First-principles data

| crystal | case | method | mean bond length from Zn to I [Å] | mean bond length from Zn to water [Å] | number of hydrogen bonds donated to the outer waters | number of hydrogen bonds accepted from the outer waters |
|---|---|---|---|---|---|---|
| [ZnI₂(H₂O)₂] species in an aqueous medium | tetrahedral configuration, multiplicity 1 | B3LYP-D4/C-PCM with 12 explicit outer waters | 2.615 | 2.038 | 4 | 2 |